SrRh₃Ge₂ (No. 74) was studied in r²SCAN, where its average partial charge on strontium by Bader partitioning equals 1.40 e, its average partial charge on rhodium by Bader partitioning equals -0.59 e and its average partial charge on germanium by Bader partitioning equals 0.19 e.
C₈H₁₄O₄ (No. 1) was studied in r2SCAN+rVV10, where its effective mass of electrons equals 7.80 mₑ.
Sc₂PdS (No. 63) was studied in r²SCAN, where its spectral width of the indefinite-permittivity range equals 0.00 eV and its mean imaginary part of the interband dielectric function from 800 to 2500 nm equals 23.
Within r2SCAN+rVV10, C₁₆H₁₄N₄O₆ (No. 15) is found to have a 2p orbital population per C atom (occupied states) of 2.4, a DOS-weighted average of E − E_VBM over occupied C 2p states of -6.19 eV, a 1s orbital population per H atom (occupied states) of 0.6, a DOS-weighted average of E − E_VBM over occupied H 1s states of -7.73 eV, a 2p orbital population per O atom (occupied states) of 4.7 and a DOS-weighted average of E − E_VBM over occupied O 2p states of -4.18 eV.